Computed values

Q: What does r2SCAN ΔSCF on r2SCAN+rVV10 geometries give for a Br atom (bonded to Si, and to Hf of the surface) of intact adsorbed SiBr4 on amorphous HfO2 with 6.7 OH per nm² (coverage 0.84 per nm²) (remark: its lab check passed, but had no case like this; one small patch, and a learned potential made the glass; at best metastable, as a reacted form is lower)?
A: The core-level Br 3d5/2 binding energy (from the vacuum level of the adsorbate-free surface, calibrated to one measured line) is 73.19 eV.